Calculated properties

Compound & Symmetry & System & Functional & Remark & Result \\
\hline
zinc-blende GaAs & F$\bar{4}$3m & Cu–C complex (CuGa–CAs) & HSE06 & - & (1-/2-) charge transition level above the VBM 0.35 eV; (1-/2-) charge transition level below the CBM 1.00 eV; (2-/3-) charge transition level above the VBM 0.81 eV; (2-/3-) charge transition level below the CBM 0.54 eV \\
SrF2 & - & neutral F vacancy, fluorite-type, charge 0, unpaired electrons: 1 & RPA+ on HSE06's orbitals & not checked against measurements & E$_{form}$ vs. ½ F$_2$(g) 7.04 eV \\